DFT results

Q: What does HSE06 give for an added F atom (bonded to 1 Zr at 2.05 Å and 1 Hf at 2.14 Å with an angle of 132°; 0.4 Å into the orthorhombic Hf0.5Zr0.5O2 from the interface) at an O vacancy with added 2 F (charge 0; at the interface) in a stack of orthorhombic Hf0.5Zr0.5O2(100) on amorphous SiO2 (remark: one small model of the interface; the alloy is an ordered stand-in)?
A: The intrinsic-atomic-orbital (IAO) charge of F (ground state) is -0.49 e.